P hopping along Si⁰-Si³⁺-O at a rough Si(001)/SiO2 interface (entry 19: Si-Si 2.35 Å, Si-O-Si 140°) was studied in PET-MAD (a learned potential), where its ΔEf referenced to the same atom in the Si crystal equals 2.36 eV and its migration barrier equals 2.50 eV.

the Si hop via Si1+–O–Si4+ at the (110) Si/SiO2 interface (model A, strain ε = -0.1%, across 28, θ_Si–O–Si = 150°) was studied in PET-MAD (a learned potential), where its ΔEf referenced to the same atom in the Si crystal equals 2.19 eV and its energy after the jump minus energy before equals 0.518 eV.